Within optB88-vdW//rev-vdW-DF2, the reaction Al(acac)I* → Al(acac)* + I* on Al-terminated Ni2Al3(10-11) (acac: acetylacetonate) (remark: the same calculation in rev-vdW-DF2 missed its lab check; the saddle is mainly another motion than the bond's breaking) is found to have an activation energy from the adsorbed reactant of 0.56 eV.

RhCl(PF₃)₂* → Rh(PF₃)₂* + Cl* on Rh(100) was studied in harmonic transition-state theory on r2SCAN+rVV10//rev-vdW-DF2 (remark: the same calculation in rev-vdW-DF2 missed its lab check on barriers; a bond is so stretched that an adsorbate may be little more than its pieces; it probably has a faster way to split), where its log10(kf/s⁻¹) at 200 °C equals 9.7, its log10(kf/s⁻¹) at 300 °C equals 10.1 and its log10(kf/s⁻¹) at 400 °C equals 10.4.

Within GGA-PBEsol, Fe at the coincidence interface of Cu(111) with bcc Ta(110) (one solute atom per 0.78 nm², matched at 14:10 surface cells, rotated by 10.2°, Ta strained by 3.1% and -2.7%) (remark: the same calculation in r2SCAN missed its lab check; an idealized interface, with no sites tried inside the Ta; the conductor would break within itself first) is found to have a solute-induced change in the work of separation per solute atom in the Rice-Wang model, solute on the Cu side after fracture (negative = embrittling) of 0.39 eV.

Within DD-r2SCAN, an Y_Hf-Y_Hf pair in tetragonal HfO₄Si (I4₁/amd) (lowest formation energy configuration for each q) (remark: the pair may not be bound; not checked against measurements) is found to have an ε(-1/-2) − Ev of 1.56 eV, a linear pressure coefficient of ε(-1/-2) − E_VBM of 0 meV/GPa and a pressure coefficient of the (-1/-2) transition level relative to the conduction band, as depth below the CBM of 24 meV/GPa.

Within r²SCAN, Si-doped zinc-blende Zn₀.₆₇Mg₀.₃₃O (2.08% of cation sites) with 2.08% compensating cation vacancies (fully relaxed Zn₃₀Mg₁₆SiO₄₈ supercell, one special quasi-random structure) (remark: not checked against measurements) is found to have an energy above the wurtzite phase of 27.7 meV per formula unit.

Within harmonic transition-state theory on r2SCAN+rVV10//rev-vdW-DF2, the reaction Ir(C2H4)2(acac)* → Ir(C2H4)2* + acac* on Ir(111) precovered with 5.6 NH per nm² (1.61 nm² cell, acac: acetylacetonate) (remark: the same calculation in rev-vdW-DF2 missed its lab check on clean surfaces' barriers; the layer has a lower arrangement that the search missed; the search may have missed a lower arrangement of the layer; may be too fast, as any rise to the separated fragments isn't counted) is found to have a log10(kf/s⁻¹) at 200 °C of 8.0, a log10(kf/s⁻¹) at 300 °C of 8.9, a log10(kf/s⁻¹) at 400 °C of 9.6 and a log10 γ (reaction probability per gas-phase collision with the surface, no blocking by the layer, 300 °C) of 0.0.

Within B3LYP-D4/C-PCM, the intermediate in the aqueous oxidation of the Si-Ge bond of Si(OH)3-Ge(GeH3)3 (a cluster model of SiGe) by H2O2 (3 further explicit waters, etchant at 1 mol/L, multistep oxidation; at this point: adduct) is found to have a Si–Ge distance to the leaving group of 2.427 Å.

Within HSE06 on r2SCAN+rVV10 geometries, Al substituting for Zr paired with an O vacancy at the 180° domain wall on (010) in polar orthorhombic (Pca2₁) ZrO₂ (tetragonal order retained and polar layers in registry across the DW, defect charge +1, sites (0, 0, 0) and (0.25, -0.25, -0.25) of the nonpolar reference cell, O site coordination 3, 1 pair/54 Å² of DW, DW propagation by intra-tetrahedral O displacement) (remark: not checked against measurements; the wall slides freely from some places; uncorrected for its images' field, which can attract the wall) is found to have an Ea for domain-wall motion past the defect (overall, easy direction) of 0.406 eV and a largest overall uphill energy for the domain wall to get past the defect, harder of the two directions of 0.513 eV.

the reaction Ru(cymene)(chd)* → Ru(cyclo[CH2CHCHCHCHCH])(cymene)* + H* on Ru(10-15) precovered with 11.8 H per nm² (1.69 nm² cell, chd: 1,3-cyclohexadiene, cymene: p-cymene) was studied in harmonic transition-state theory on rev-vdW-DF2 (remark: this method missed its lab check on clean surfaces' barriers; no saddle, as the path falls straight to the products; may be too fast, as any rise to the separated fragments isn't counted), where its log10 γ (reaction probability per gas-phase collision with the surface, no blocking by the layer, 300 °C) equals 0.0.

an O vacancy with added F near the interface of amorphous HfO2 on monolayer WS2 (1.1 Å into the amorphous HfO2 from interface 1) was studied in r2SCAN+rVV10 (remark: one site in one model; the defect moves or rebonds away from this site; a lower structure may be missing; not checked against measurements), where its binding energy (positive if bound) relative to interstitial F 5.1 Å into the amorphous HfO2 (Fermi level at the VBM of monolayer WS2) equals 1.84 eV, its binding energy (positive if bound) relative to interstitial F 5.1 Å into the amorphous HfO2 (Fermi level at mid-gap of monolayer WS2) equals 1.84 eV and its binding energy (positive if bound) relative to interstitial F 5.1 Å into the amorphous HfO2 (Fermi level at the CBM of monolayer WS2) equals 1.84 eV.

Within r2SCAN with half a core hole, an O atom (neighbours Zn at 1.93 Å (which has 4 O), Zn at 2.01 Å (5 O), Zn at 2.04 Å (4 O), Zn at 2.08 Å (4 O)) in amorphous Ga-Zn oxide (Ga:Zn = 1:5) (defect-free, quenched sample 4, 1 eV broadening, energy scale calibrated to ZnO's measured peak) (remark: such values missed their lab check; a learned potential made the glass) is found to have a rising-edge energy at 0.25 Mb in the O K-edge absorption spectrum of 531.38 eV, a center of mass of the O K-edge XAS spectrum between 528 and 548 eV of 539.04 eV, a X-ray absorption peak energy Ep (O K edge, 1st of 2 peaks) of 534.6 eV and an energy of the 2nd of 2 peaks in the O K-edge XANES of 542.2 eV.

Within r²SCAN, Al-doped polar orthorhombic HfO₂ (Pca2₁) with Al on 12.5% of cation sites and charge-compensating vacancies on 3.12% of O sites (polar-phase (111) in-plane lattice, ε∥ = -2%, this phase in its lowest-energy epitaxial orientation, single quasirandom Hf₂₈Al₄O₆₂ supercell) (remark: not checked against measurements) is found to have a smallest of the three pseudocubic lattice parameters of 4.947 Å, an intermediate axis length of the pseudocubic unit cell of 5.012 Å and a longest pseudocubic lattice constant of 5.228 Å.